Simulation summary

We ran PBEsol+SOC on a (0001) film of Co (about 10 Å thick, with Ir for the outermost Co) and found that its net magnetic moment is 1.05 μB per atom.